DFT results

[DFT-HSE06] stibnite Sb2S3 (space group Pnma), Cd on Sb's site, on the 4c site with 6 S neighbours at a mean 2.84 Å, with the pure elements as reservoirs (remark: not checked against measurements): formation energy with Fermi level in mid gap = -0.50 eV, most stable charge with Fermi level in mid gap = -1 e, formation energy with Fermi level at valence band top (charge +1) = -0.59 eV, formation energy with Fermi level at valence band top (charge -1) = 0.42 eV